bare Cu(111) substrate, ordered monolayer of the thiol C18H38S (R-SH → RS* + ½ H2, R = octadecyl), Γ = 3.64 molecules nm⁻², 1/cell; rev-vdW-DF2 (remark: not checked against measurements); bare-substrate work function 5.07 eV